Q: What does CCSD(T)//ωB97X-D3(BJ) give for the gas-phase ion-pair formation e⁻ + InCl2Br → InClBr⁺ + Cl⁻ + e⁻ (remark: not checked against measurements)?
A: The 0 K thermochemical threshold energy is 8.10 eV.

Q: What does PBE0-D3(BJ)//ωB97X-D3(BJ) give for gaseous Co(CO)2(NO) (name: dicarbonyl(nitrosyl)cobalt) (remark: not checked against measurements)?
A: The IP_ad is 7.57 eV, the vertical electron affinity is 1.30 eV, the EA_adiab is 1.77 eV and the anion VDE is 2.08 eV.

Task: estimate the optB88-vdW//rev-vdW-DF2 result for the reaction HI* → H* + I* on Sc/Si-terminated ScSi(010) (axes c < a < b) (remark: not checked against measurements; the program warned about an electronic state).
Answer: reaction energy for separately adsorbed reactants and products -2.51 eV

Task: estimate the rev-vdW-DF2 result for the elementary step *MoF6 + *SiH3 → *MoF5 + *SiH3F on the Mo(110) surface (remark: this method missed its lab check; an adsorbed state has a lower form, perhaps behind a barrier; only an estimate, as no saddle converged).
Answer: barrier height from the separately adsorbed reactants 1.29 eV

Q: What does r2SCAN ΔSCF on r2SCAN+rVV10 geometries give for a Cl atom (bonded to Al of the surface) of the adsorbed product of the step SiMe3Cl → SiMe3* + Cl* on pristine α-Al2O3(0001) (at a coverage of 0.73/nm²) (remark: not checked against measurements; the product may have lower forms)?
A: The Cl 2p3/2 core-level shift vs. Si-bonded Cl in gaseous Me3SiCl is -2.29 eV, the initial-state part of the Cl 2p3/2 shift (relative to Cl bonded to Si in gaseous SiMe3Cl) is -1.51 eV and the final-state (screening) part of the Cl 2p3/2 shift (relative to Cl bonded to Si in gaseous SiMe3Cl) is -0.78 eV.

Q: What does r²SCAN give for Mg substituting for Al at the Σ5 (310)[001] symmetric tilt grain boundary in CsCl-type NiAl (substituting for Al 1.3 Å from the boundary plane, one solute atom per 0.78 nm²) (remark: not checked against measurements)?
A: The segregation energy relative to a substitutional site in bulk NiAl (negative = favorable segregation) is -0.14 eV.

Q: What does r2SCAN + Boltzmann transport with a constant mean free path give for CrB-type AlZr (r2SCAN cell and atomic positions, with b > c > a) (remark: this method missed its lab check; so anisotropic that a polycrystal's value can lie far from the mean)?
A: The apparent carrier density 1/(e·abs(⟨RH⟩)) at 295 K is 1.27 ×10²² cm⁻³ and the μH(295 K) per nm of mean free path is 3.77 cm²/(V s).

Task: estimate the PBEsol on HSE06 geometries result for As on Si's site next to a vacancy of Si in diamond cubic Si in Fd-3m (charge 0, spin 1/2, about Cs symmetry, nucleus: Si with 4 Si at 2.36 Å, 3.82 Å from the atom with the most spin).
Answer: Voronoi spin population of the atom 0.036 electrons

Task: estimate the LDA result for Bi-doped anatase TiO2 with 2 Bi substituting for Ti and 1 oxygen vacancy per 8 formula units (most stable configuration found, fully relaxed cell) (remark: the same calculation in r2SCAN+rVV10 missed its lab check; the anatase cell is probably only metastable; these methods wrongly put other TiO2 phases below rutile).
Answer: energy difference ΔE relative to the rutile structure -106.0 meV per formula unit

Task: estimate the r2SCAN+rVV10//rev-vdW-DF2 result for SiCl2CH3(ads) → SiClCH3(ads) + Cl(ads) on Si-terminated IrSi(011) (axes b < a < c) (remark: the same calculation in rev-vdW-DF2 missed its lab check).
Answer: ETS − EIS, with the adsorbed reactant as initial state 0.03 eV

Q: What does r2SCAN-D4//PBE0-D3(BJ) give for the gas-phase reaction B(SiMe3)3 → B(SiMe3)2 + SiMe3 (remark: not checked against measurements)?
A: The BDE at 298 K is 321.6 kJ mol⁻¹.

Task: estimate the HSE06 on r2SCAN geometries result for a Ga atom (bonded to 4 O at 1.80 to 1.88 Å) in amorphous phase of In-Ga-Zn-O with 1:2:1 cation stoichiometry (pristine, quenched model 1) (remark: such values missed their lab check; a learned potential made the glass).
Answer: ⁷¹Ga quadrupole coupling C_Q (eQV_zz/h) 19.2 MHz

Task: estimate the scalar-relativistic r2SCAN result for a free pair of neutral helium and sulfur atoms (most stable electronic state found, plus sign indicates excess positive charge on the S side).
Answer: dipole moment at R = 2 Å -0.50 D, dipole moment at R = 2.2 Å -0.32 D, dipole moment at R = 2.4 Å -0.20 D, dipole moment at R = 2.6 Å -0.13 D and dipole moment at R = 2.8 Å -0.08 D

Task: estimate the LAK result for lutetium rhodium boride (LuRh3B2) in P6/mmm (remark: not checked against measurements).
Answer: ρ₀λ product along a (constant mean free path approximation) 31.3 ×10⁻¹⁶ Ω m², ρλ along the c axis at constant λ 5.73 ×10⁻¹⁶ Ω m² and product of bulk resistivity and electron mean free path, averaged over current directions, with constant mean free path 12.6 ×10⁻¹⁶ Ω m²

Q: What does harmonic transition-state theory on r2SCAN+rVV10//rev-vdW-DF2 give for the surface reaction CH3N(C)CH2C(CH2)O* + O* ⟶ CH3N(C)CH2C(CH)O* + OH* on the Ni(111) slab (remark: the same calculation in rev-vdW-DF2 missed its lab check on barriers)?
A: The log10 of the forward rate constant in s⁻¹ at 200 °C, per site at unit coverages is 2.2, the log10 of the forward rate constant in s⁻¹ at 300 °C, per site at unit coverages is 4.2, the log10 of the forward rate constant in s⁻¹ at 400 °C, per site at unit coverages is 5.5 and the log₁₀(k_−1/s⁻¹), reverse step, per site with θ = 1 for each reacting adsorbate, T = 300 °C is 5.3.

Q: What does r²SCAN give for a Zn atom (neighbours O at 1.91, 2.01, 2.02 and 2.12 Å; H at 1.79 Å; nearest metal In at 3.04 Å; 1.79 Å from the defect) at interstitial H (charge 0; as H on metal; nearest metals Zn at 1.8 Å, Zn at 1.8 Å, Zn at 3.4 Å, Zn at 3.4 Å and Ga at 3.5 Å) in a-InGaZnO4 (low density, 5.53 g/cc) (remark: a learned potential made the glass; this form is never the stable one in HSE06)?
A: The atomic s spin population ρs in the PAW sphere is -0.010 electrons, the p-orbital spin population in the atom's PAW sphere is 0.006 electrons and the l = 2 spin population in the atom's PAW augmentation sphere is 0.069 electrons.

Task: estimate the ωB97M-V//ωB97X-D3(BJ) result for the gas-phase reaction CHClBrI⁻ (weakly bound complex) → CHBrI⁻ + Cl (remark: not checked against measurements).
Answer: dissociation energy at 0 K 2.89 eV

Task: estimate the r²SCAN result for oxygen vacancy with incorporated sulfur near the interface between amorphous HfO2 and the amorphous In2O3 beneath it (2.0 Å deep in a-HfO2, measured from interface 1) (remark: one site in one model; a lower structure may be missing; includes a wider rearrangement of the stack; not checked against measurements).
Answer: dissociation energy for release of a free S atom, defect charge q = +2 in both initial and final states 2.85 eV and detachment energy of sulfur as a free atom when the Fermi level lies at the conduction band edge of amorphous In2O3 2.85 eV

Q: What does harmonic transition-state theory on optB88-vdW//rev-vdW-DF2 give for the reaction SiH2OC(CF3)(CHC(CF3)(O))* → SiHOC(CF3)(CHC(CF3)(O))* + H* on Ru(0001) (remark: the same calculation in rev-vdW-DF2 missed its lab check on barriers)?
A: The log₁₀(k_−1/s⁻¹), reverse step, per site with θ = 1 for each reacting adsorbate, T = 300 °C is 12.2.

Q: What does ωB97X-D3(BJ) give for gaseous [GaF3]2 (name: gallium trifluoride dimer)?
A: The d(Ga–Ga) is 2.906 Å and the d_min(Ga–F) is 1.727 Å.

Q: What does HSE06 give for Mn on La's site in hexagonal La2O3 in P-3m1 (in its lowest form at each charge) (remark: the supercell may bias an open shell's anisotropy; not checked against measurements)?
A: The rate of change of formation energy with (001) in-plane biaxial tensile strain at charge 0 is -12 meV/%, the rate of change of the formation energy with uniaxial-stress tensile strain along [100], q = 0, lowest value over orientations is -42 meV/% and the strain sensitivity of the defect formation energy under [100] uniaxial tensile stress, signed maximum over orientations (q = 0) is 20 meV/%.

Task: estimate the transition-state theory on rev-vdW-DF2//r2SCAN+rVV10 result for the reaction MoCl5 → MoCl4* + Cl* at a full inhibitor layer of tris(dimethylamino)(methyl)silane (bound by SiMe(NMe2)3 → SiC5H15N2* + C2H6N*; 1.3 per nm²), less one molecule per cell, on clean (110) surface of tungsten (1.48 nm² periodic slab, gas held at 10 Pa) (remark: not checked against measurements; with estimated vibrations).
Answer: Arrhenius Ea of the reaction from the adsorbed state at 400 °C 0.54 eV, log k (base 10, k in s⁻¹) for the surface reaction from the adsorbed state at 400 °C 9.2 and base-10 logarithm of the per-site forward rate in s⁻¹ at 400 °C, assuming no reverse reaction 4.1

Task: estimate the PBEsol + dilute-defect thermodynamics result for titanium silicide (TiSi2) in Cmcm (0.2 at.% Ti-rich) (remark: the same calculation in r2SCAN missed its lab check on diffusion in compounds; a lower path may exist).
Answer: c-axis effective activation energy for diffusion mediated by Ti vacancies at 300 °C, E_f + Em 6.66 eV, Q_eff for c-axis diffusion via divacancies at 300 °C, E_f + Em 5.13 eV and apparent activation energy for diffusion parallel to c by the Ti interstitial mechanism at 300 °C, formation and migration energies combined 5.52 eV

Task: estimate the ωB97X-D3(BJ) result for gaseous tBuNH2 (name: tert-butylamine).
Answer: ZPE 4.062 eV